DFT results

alpha-Si3N4, tantalum substituting for silicon, Wyckoff position 6c, coordinated by 4 N at an average distance of 1.74 Å
functional: DD-RSH-CAM
d_min(Ta–N), q = -3: 1.99 angstrom
magnitude of the Ta displacement from its lattice site for defect charge -3: 0.37 angstrom
d_min(Ta–N), q = -4: 1.98 angstrom
magnitude of the Ta displacement from its lattice site for defect charge -4: 0.70 angstrom
d_min(Ta–N), q = -5: 1.96 angstrom
magnitude of the Ta displacement from its lattice site for defect charge -5: 0.74 angstrom

yttrium aluminum nitride (YAl3N4) (space group Cm, no. 8), tantalum at an interstitial site, atomically ordered alloy
functional: r²SCAN
remark: this charge state isn't settled
d_min(Ta–N), q = +2: 1.96 angstrom
d_min(Ta–N), q = 0: 2.15 angstrom
d_min(Ta–N), q = -2: 1.94 angstrom

Al7BN8 (space group Cm, no. 8), tantalum substituting for aluminum, ordered compound, not a random alloy, Wyckoff site 4b, 4 × N at d_avg = 1.90 Å
functional: r²SCAN
d_min(Ta–N), q = -1: 2.01 angstrom
magnitude of the Ta displacement from its lattice site for defect charge -1: 0.28 angstrom
d_min(Ta–N), q = -3: 2.04 angstrom
magnitude of the Ta displacement from its lattice site for defect charge -3: 0.30 angstrom

hexagonal BN, tantalum at an interstitial site
functional: r²SCAN+rVV10
d_min(Ta–N), q = +2: 2.34 angstrom
d_min(Ta–B), q = +1: 2.33 angstrom
d_min(Ta–B), q = 0: 2.32 angstrom
d_min(Ta–B), q = -1: 2.33 angstrom

ordered In0.125Al0.875N (space group Cm, no. 8), tantalum substituting for indium, atomically ordered alloy
functional: HSE06
d_min(Ta–N), q = +1: 1.96 angstrom
magnitude of the Ta displacement from its lattice site for defect charge +1: 0.10 angstrom
d_min(Ta–N), q = 0: 1.94 angstrom
magnitude of the Ta displacement from its lattice site for defect charge 0: 0.21 angstrom

hexagonal GaN, tantalum at an interstitial site
functional: DD-RSH-CAM
d_min(Ta–N), q = +5: 1.85 angstrom
d_min(Ta–N), q = +1: 2.00 angstrom

ordered Sc0.125Al0.875N (space group Cm, no. 8), tantalum at an interstitial site, atomically ordered alloy
functional: DD-RSH-CAM
d_min(Ta–N), q = +5: 1.89 angstrom
d_min(Ta–N), q = +4: 1.98 angstrom
d_min(Ta–N), q = +3: 2.08 angstrom
d_min(Ta–N), q = +2: 2.19 angstrom
d_min(Ta–N), q = +1: 2.18 angstrom
d_min(Ta–N), q = 0: 2.26 angstrom

wurtzite AlN, tantalum at an interstitial site
functional: r²SCAN
remark: the guest may have taken a host atom's site
d_min(Ta–N), q = +4: 1.97 angstrom